DFT results

A surface Zr atom (bonded to 6 O; 1.4 Å below the adsorbate-free surface's top heavy atom) beside the adsorbed product of the step OH* + MeSO3H → O3SMe* + H2O on hydroxyl-covered monoclinic ZrO2(-111) with a bridging OH density of 4.5 × 10¹⁴ cm⁻² (adsorbate coverage of 0.75 per nm²) was studied in PBEsol ΔSCF on r2SCAN+rVV10 geometries (remark: its lab check passed, but had no case like this; its calibration, in a metal, may not carry over; the product may have lower forms; less sure for a transition metal in a compound), where its core-level Zr 3d5/2 binding energy (from the vacuum level of the adsorbate-free surface, calibrated to one measured line) equals 186.15 eV. A Nb interstitial defect in diamond cubic Si (ground-state structure at each charge state q) was studied in DD-r2SCAN (remark: the spin is unsure), where its relaxation volume (charge +1, Fermi level at the valence band top) equals 10.0 Å³, its relaxation volume (charge +1, Fermi level at the conduction band bottom) equals 7.3 Å³, its slope of the formation energy with tensile biaxial strain in the (001) plane (charge +1, Fermi level at the valence band top) equals -78 meV/% and its slope of the formation energy with tensile strain under uniaxial stress along [110] (charge +1, Fermi level at the valence band top) equals -37 meV/%.